Simulation summary

At the HSE06 level, an O vacancy (charge +1; the missing O was bonded to 1 Ga and 3 Zn; nearest metals Ga at 1.9 Å, Zn at 2.1 Å, Zn at 2.8 Å, Zn at 3.1 Å and Ga at 3.3 Å) in amorphous InGaZnO4 (cooled at 3 K/ps) (remark: not checked against measurements; a learned potential made the glass; it may ionize in a larger cell) shows an excess energy over the mean of the next higher and next lower charge states (positive means never the ground state) of 0.71 eV.